Calculated properties

Crystal	Space group	Case	Method	Closest H-Ti contact [angstrom]	d(H–V_Al) with the vacancy at the nearest ideal Al site [angstrom]
Ti2AlC (titanium aluminum carbide)	P63/mmc, No. 194	V_Al–H complex, H coordinated by 3 Ti	r2SCAN meta-GGA	1.95	1.37